First-principles data

Q: What does HSE06 on r2SCAN geometries give for an O atom (bonded to 3 Ga; 3.10 Å from the defect) at interstitial H (charge -1; as a hydroxyl; nearest metals Ga at 2.5 Å, Zn at 2.5 Å, Ga at 2.6 Å, Ga at 2.7 Å and Ga at 2.9 Å) in amorphous gallium-zinc oxide (5:1 Ga:Zn) (remark: such values missed their lab check; a learned potential made the glass; metals trap two of the electrons)?
A: The ¹⁷O quadrupole coupling C_Q (eQV_zz/h) is 5.84 MHz.